Simulation summary

We ran ensemble Monte Carlo (on r2SCAN's valleys corrected by HSE06, with an input set by hand) on orthorhombic InVO4 (No. 63) (bands: hse06, direction: fastest, kelvin: 300, field: 300, length: 50, alpha: 1.0) (remark: with an input chosen by hand) and found that its v_drift (electrons, F = 300 kV/cm) is 0.54 10⁷ cm/s, its mean electron energy ⟨E⟩ (F = 300 kV/cm) is 0.053 eV, its electron ⟨v⟩ over the first 50 nm travelled at F = 300 kV/cm is 0.53 10⁷ cm/s and its electron drift mobility in the field direction from Monte Carlo simulation is 25 cm2/V·s.

When alpha-AgGaO2 (bands: hse06, direction: fastest, kelvin: 300, field: 300, length: 50, mass: 0.29) is calculated with ensemble Monte Carlo (on r2SCAN's valleys corrected by HSE06, with an input set by hand) (remark: with an input chosen by hand), the v_drift (electrons, F = 300 kV/cm) is 2.18 10⁷ cm/s, the mean electron energy ⟨E⟩ (F = 300 kV/cm) is 0.683 eV, the electron ⟨v⟩ over the first 50 nm travelled at F = 300 kV/cm is 2.25 10⁷ cm/s and the electron drift mobility in the field direction from Monte Carlo simulation is 300 cm2/V·s.